First-principles data

Task: estimate the r2SCAN result for monoclinic NaV3O8 (space group P21/m, no. 11).
Answer: mean atomic volume 12 Å³/atom

Task: estimate the r2SCAN result for the CaFe2O4-type BaEr2O4(001) surface (remark: about 1.8 eV less on a face of like energy; 4f levels left out).
Answer: electron affinity χ from a semilocal functional 1.26 eV and VBM depth below vacuum (semi-local functional) 5.11 eV

Q: What does r2SCAN give for TiO2-II (space group Pbcn, no. 60)?
A: The density is 4.33 g/cm³, the formation energy with respect to competing phases is 8 meV atom⁻¹ and the E_coh is 6.77 eV atom⁻¹.
Experimentally, TiO2 (Pbcn) has a density of 4.37 g/cm³ (srilankite). Experimentally, TiO2 (phase not stated) has a cohesive energy of 456 kcal/mol (total bonding energy per mole of formula units).

Q: What does r2SCAN give for orthorhombic BaLaInO4 (space group Pca21, no. 29)?
A: The mean atomic volume is 16 Å³/atom.

Q: What does HSE06 give for monoclinic In12NbSb3O28 (space group C2/m, no. 12)?
A: The calculated band gap with SOC is 2.51 eV, the density is 7.11 g/cm³ and the formation energy with respect to competing phases is 83 meV atom⁻¹.

Task: estimate the the study of a defect (r²SCAN+rVV10, against HSE06's band edges) result for an O_{i} center in rhombohedral Bi3AsTe6 (space group R3m, no. 160).
Answer: defect formation energy at mid-gap under the most favorable growth conditions 0.97 eV and energy to form the interstitial from its elemental reservoir at a mid-gap Fermi level -1.18 eV

Task: estimate the r2SCAN result for ZrIrZn (space group Cmcm).
Answer: E_form -0.8 eV atom⁻¹

Q: What does r²SCAN+rVV10 give for triclinic Hg3Bi4Sb2 (space group P-1, no. 2)?
A: The G is 10 GPa and the elastic modulus is 27 GPa.